Simulation summary

[PBEsol+D3(BJ)] monoclinic GaIn5Se5Te (Cm, no. 8), free-standing 2D crystal, 1L nanosheet: theoretical band gap E_g = 1.31 eV
[DFT (PBEsol)] monoclinic Ag2SiTe3 (Cm, no. 8), gold substitutional on silver (Au_{Ag}), site fraction 1/12: substitution energy E_sub = 0.20 eV
[revTPSS] Fr2WF6 (Fm-3m) (remark: doubtful: the average over energy may be far from the value at the Fermi level itself, and can even change the other way): near-Fermi-level density of states (DOS, window half-width ≈ 0.4 eV) = 0.935 states/eV per atom
[DFT (PBEsol)] triclinic SScSe(100) slab (P-1, no. 2), 3.7 Å thick film: specific surface energy = 0.57 J m-2